First-principles data

formula & case & functional & remark & result \\
\hline
glassy Ta3N5 & reaction Ta-N + CH3OH → Ta-OCH3 + H-N of one molecule with one Ta-N bond, at one representative 2.04 Å Ta–N bond, attacked Ta coordinated by 6 N, leaving N by 4 Ta at 99°, 112° and 127° to that bond & PBE0-D3(BJ) on r2SCAN+rVV10 geometries & a learned potential made the glass; the molecule splits at another bond first; the attacked bond doesn't fully break & calculated zone-center band gap of the reacted supercell 2.97 eV \\
Si28B6P4O75 model of BPSG with three B and two P for every 14 Si & reaction P-O + HCl → P-Cl + H-O of one molecule with one P-O bond, at a single typical bond 1.56 Å long, where the attacked phosphorus has 4 P–O bonds and the leaving oxygen has 1 O–P and 1 O–Si bonds 138° apart & r2SCAN+rVV10 & the glass is a bond-switching model & calculated HOMO–LUMO gap at Γ of the initial molecule-free cell 5.71 eV; calculated zone-centre energy gap of the cell before the neighbouring molecule reacts 5.70 eV; calculated Γ-point band gap of the cell at the transition state 4.01 eV; calculated zone-center band gap of the reacted supercell 5.72 eV \\
amorphous GeSe & reaction Ge-Se + NH3 → Ge-NH2 + H-Se of one molecule with one Ge-Se bond, at one 2.51 Å bond picked for a low product, with the attacked Ge bonded to 3 Se, and the leaving Se to 2 Ge at an angle of 101° to the bond & PBE0-D3(BJ) on r2SCAN+rVV10 geometries & a learned potential made the glass & calculated HOMO–LUMO gap at Γ of the initial molecule-free cell 1.99 eV; calculated zone-centre energy gap of the cell before the neighbouring molecule reacts 1.94 eV \\